SbAsTe3 [Pnma], Cl substituting for Te (next to 1 As and 2 Sb), 1 in 24 by vdW-DF → calculated widest band gap in the vicinity of the Fermi level 0.244 eV, calculated E_LUMO − E_HOMO 0.000 eV
KBe4As3 [P4/mmm], neutral K vacancy, 32-atom cell by PBEsol+D3 → calculated widest band gap in the vicinity of the Fermi level 0.430 eV, calculated E_LUMO − E_HOMO 0.000 eV
α-SnS [Pnma], Co substituting for Sn, 1 in 16 by HSEsol → calculated widest band gap in the vicinity of the Fermi level 1.286 eV, calculated E_LUMO − E_HOMO 1.286 eV, total magnetization of the cell 3 μ_B, maximum local spin moment 2.545 μ_B; vs experiment: undoped SnS (Pnma): band gap = 1.09 eV
Ag8In4B4PSe15 [P1, No. 1] by rSCAN → calculated widest band gap in the vicinity of the Fermi level 0.832 eV, calculated E_LUMO − E_HOMO 0.000 eV
Sn3Ge9Si2 [P1, No. 1], neutral antisite tin on the germanium sublattice (site 5 of 9), periodic cell with 28 atoms by HSE06 hybrid DFT → calculated widest band gap in the vicinity of the Fermi level 0.569 eV, calculated E_LUMO − E_HOMO 0.569 eV
BeZn8Te9 [R3m], far pair by r2SCAN meta-GGA → calculated widest band gap in the vicinity of the Fermi level 2.033 eV, calculated E_LUMO − E_HOMO 2.033 eV
Mo2S2SeTe, substitutional antimony on the sulfur site (site 1 of 2) in a sheet, sublattice concentration 1/12 by HSE06 hybrid DFT → calculated widest band gap in the vicinity of the Fermi level 1.472 eV, calculated E_LUMO − E_HOMO 0.000 eV
Ga4VO8 [C2/m, No. 12], substitutional tin on the gallium site (4-fold site), sublattice concentration 1/8 by BLYP → calculated widest band gap in the vicinity of the Fermi level 1.641 eV, calculated E_LUMO − E_HOMO 0.000 eV
CsYbS2 [R-3m, No. 166], substitutional tellurium on the sulfur site, sublattice concentration 1/14 by EV93 (remark: 4f levels left out) → calculated widest band gap in the vicinity of the Fermi level 2.484 eV, calculated E_LUMO − E_HOMO 2.484 eV
Sc2ZnVO6 [P1, No. 1], substitutional fluorine on the oxygen site (site 3 of 6), sublattice concentration 1/18 by HSE06 hybrid DFT → calculated widest band gap in the vicinity of the Fermi level 2.242 eV, calculated E_LUMO − E_HOMO 2.242 eV, total magnetization of the cell 4 μ_B, maximum local spin moment 1.608 μ_B
TlCuZrSe3 [Cmcm] by PBE0-1/3 → calculated widest band gap in the vicinity of the Fermi level 2.237 eV, calculated E_LUMO − E_HOMO 2.237 eV
Cd2HgZn3Se6 [P3m1, No. 156], neutral zinc self-interstitial, periodic cell with 36 atoms by RS-DDH → calculated widest band gap in the vicinity of the Fermi level 0.495 eV, calculated E_LUMO − E_HOMO 0.495 eV